When an isolated neutral Ar–Ca atom pair (lowest electronic state found, relative to the separated-atom limit) is calculated with scalar-relativistic MP2 (remark: not checked against measurements), the pair potential V(r) at r = 0.5 Å is 835.9 eV, the pair potential V(r) at r = 0.6 Å is 512.3 eV, the pair potential V(r) at r = 0.7 Å is 334.9 eV, the pair potential V(r) at r = 0.8 Å is 215.8 eV, the pair potential V(r) at r = 0.9 Å is 139.3 eV and the pair potential V(r) at r = 1 Å is 93.74 eV.
When an isolated neutral Na–Ru atom pair (lowest electronic state found, relative to the separated-atom limit) is calculated with scalar-relativistic MP2 (remark: not checked against measurements), the pair potential V(r) at r = 2 Å is 0.672 eV, the pair potential V(r) at r = 2.2 Å is -0.302 eV and the pair potential V(r) at r = 2.4 Å is -0.771 eV.
When an isolated neutral Mg–Pd atom pair (lowest electronic state found, relative to the separated-atom limit) is calculated with scalar-relativistic PBE0 (remark: not checked against measurements), the pair potential V(r) at r = 0.2 Å is 10059.3 eV, the pair potential V(r) at r = 0.25 Å is 6170.3 eV, the pair potential V(r) at r = 0.3 Å is 4043.6 eV, the pair potential V(r) at r = 0.35 Å is 2807.0 eV, the pair potential V(r) at r = 0.4 Å is 2017.0 eV and the pair potential V(r) at r = 0.45 Å is 1455.1 eV.
When an isolated neutral Cr–As atom pair (lowest electronic state found, relative to the separated-atom limit) is calculated with scalar-relativistic r²SCAN (remark: not checked against measurements), the pair potential V(r) at r = 2 Å is -1.418 eV and the pair potential V(r) at r = 2.2 Å is -1.974 eV.
When an isolated neutral Cl–Y atom pair (lowest electronic state found, relative to the separated-atom limit) is calculated with scalar-relativistic Hartree-Fock (remark: not checked against measurements), the pair potential V(r) at r = 1.1 Å is 87.25 eV, the pair potential V(r) at r = 1.2 Å is 59.69 eV, the pair potential V(r) at r = 1.3 Å is 41.06 eV, the pair potential V(r) at r = 1.4 Å is 27.14 eV, the pair potential V(r) at r = 1.5 Å is 17.38 eV and the pair potential V(r) at r = 1.6 Å is 10.47 eV.
We ran scalar-relativistic PBE0 on an isolated neutral Rh–Ba atom pair (lowest electronic state found, relative to the separated-atom limit) (remark: not checked against measurements) and found that its pair potential V(r) at r = 0.35 Å is 9186.5 eV, its pair potential V(r) at r = 0.4 Å is 6368.8 eV, its pair potential V(r) at r = 0.45 Å is 4601.5 eV, its pair potential V(r) at r = 0.5 Å is 3404.1 eV, its pair potential V(r) at r = 0.6 Å is 1916.8 eV and its pair potential V(r) at r = 0.7 Å is 1108.1 eV.
When an isolated neutral Na–Ir atom pair (lowest electronic state found, relative to the separated-atom limit) is calculated with scalar-relativistic PBE0 (remark: not checked against measurements), the pair potential V(r) at r = 0.6 Å is 682.2 eV, the pair potential V(r) at r = 0.7 Å is 398.0 eV and the pair potential V(r) at r = 0.8 Å is 244.0 eV.
We ran scalar-relativistic PBE0 on an isolated neutral S–In atom pair (lowest electronic state found, relative to the separated-atom limit) (remark: not checked against measurements) and found that its pair potential V(r) at r = 0.25 Å is 8326.0 eV, its pair potential V(r) at r = 0.3 Å is 5554.8 eV, its pair potential V(r) at r = 0.35 Å is 3833.2 eV, its pair potential V(r) at r = 0.4 Å is 2685.5 eV, its pair potential V(r) at r = 0.5 Å is 1434.1 eV and its pair potential V(r) at r = 0.6 Å is 841.8 eV.